| Formula | Symmetry | Case | Method | LDA energy relative to the mixture of competing phases [meV atom⁻¹] |
|---|---|---|---|---|
| Er₃Pt₂ | P3̄m1, No. 164 | compare: mixture | LDA against the same mixture | 34 |
| YPd2Sb | Fm-3m | compare: mixture | LDA against the same mixture | 98 |
| WCoP | Pnma, No. 62 | compare: mixture | LDA against the same mixture | -60 |
| Os4B5 | P63/mmc | compare: mixture | LDA against the same mixture | -7 |
| V₂Au₆AlC | P2/m, No. 10 | compare: mixture | LDA against the same mixture | 2 |
| chromium oxide bromide | Pmmn, No. 59 | compare: mixture | LDA against the same mixture | 100 |